Calculated properties

DFT (PBEsol) predicts that AlTaO4 (space group Pbcn) (remark: without LO-TO splitting) has a highest-frequency Γ mode without LO–TO splitting of 852 cm-1. DFT (PBEsol) gives half-Heusler NbCoSb (space group F-43m, No. 216) (+1.6% isotropic strain within the (001) plane) a volume per atom of 17.4 A^3/atom. HSE03 predicts that chloromagnesite (magnesium dichloride) has a calculated lowest direct band-gap energy E_dir of 6.748 eV. Measurements on it find a band gap of 9.2 eV. DFT (PBE) predicts that ZnSnPbCl6 (space group P312, No. 149) has an electron effective mass m* of 0.34 mₑ. DFT (PBE) predicts that GaSbTe3 (space group Immm, No. 71) has a volume per atom of 30.1 A^3/atom. r2SCAN meta-GGA gives ZrGeSi2O8 (space group P3m1) a formation energy per atom of -2.77 eV per atom. DFT-LDA gives Ge3SO6 (space group Cmcm, No. 63) (at p = 2 GPa) a calculated energy gap of 2.56 eV. DFT (PBEsol) gives SiGe5N8 (space group Pm, No. 6) (-1.5% isotropic strain within the (001) plane) a strain energy of 6.468 meV/atom and an average in-plane stress (tensile positive) of -5.669 GPa.